According to LAK on r2SCAN geometries, a Ga atom (neighbours O at 1.83, 1.83, 1.86 and 1.88 Å; nearest metal Ga at 2.97 Å; 3.51 Å from the defect) at interstitial H (charge +1; as a hydroxyl; nearest metals In at 2.6 Å, Zn at 2.6 Å, Ga at 2.7 Å, In at 2.8 Å and Zn at 2.8 Å) in a-InGaZnO<sub>4</sub> at a low density of 5.24 g/cm³ (remark: such values missed their lab check; a learned potential made the glass) has a ⁷¹Ga C_Q of 7.0 MHz and an electric-field-gradient (EFG) asymmetry η of 0.58.